Calculated properties

- amorphous In-Zn-O with In:Zn = 1:3, Zn atom (bonded to 4 O; 3.87 Å from the defect) at an O vacancy (charge 0; the missing O was bonded to 1 In and 3 Zn; nearest metals In at 1.7 Å, Zn at 1.8 Å, Zn at 2.1 Å, Zn at 2.5 Å and In at 3.3 Å): HSE06 on r2SCAN geometries (remark: such values missed their lab check; a learned potential made the glass; it may ionize in a larger cell; the sign means little, as η is near 1) quadrupole coupling C_Q of ⁶⁷Zn -26.7 MHz
- clean Rh(111) single-crystal surface, ordered monolayer of the amine C4H11N (R-NH2 → RNH2*, R = butyl), molecular coverage 4.02 nm⁻², 1 per periodic cell: rev-vdW-DF2 number of gauche bonds in the tails 0 per cell, mean number of bonds to the surface 1 per molecule, bond length from the molecule's N to the surface's Rh 2.15 Å